First-principles data

Cs2BiSbO4 (space group C2) | LDA (remark: doubtful: it relaxed to a cell whose proportions differ from the given one's by over 8%) | G_VRH 13.66 GPa | Young's modulus (Voigt–Reuss–Hill average) 35.71 GPa
Sc2YInO6 (space group R3) | PBEsol | G_VRH 68.49 GPa | Young's modulus (Voigt–Reuss–Hill average) 180.9 GPa | maximum zone-centre phonon frequency ω_max of the modelled cell 608.3 cm⁻¹ | energy relative to the composition-weighted average of ScInO3 and ScYO3 in their R32 forms -2.714 meV per atom | Poisson's ratio from the Hill-averaged bulk and shear moduli 0.321 | aggregate compressional wave velocity VP 7.070 km/s
CoAg2Cu (space group P4mm) | EAM (force field) | G_VRH 40.56 GPa | Young's modulus (Voigt–Reuss–Hill average) 109.7 GPa | single-crystal elastic constant C11 182.2 GPa | single-crystal elastic constant C12 76.56 GPa | single-crystal elastic constant C13 113.1 GPa | single-crystal elastic constant C33 146.9 GPa
K2MgH2F2 (space group I4/mmm) | PBE+D3(BJ) | G_VRH 22.18 GPa | Young's modulus (Voigt–Reuss–Hill average) 54.95 GPa | single-crystal elastic constant C11 80.86 GPa | single-crystal elastic constant C12 17.92 GPa | single-crystal elastic constant C13 17.48 GPa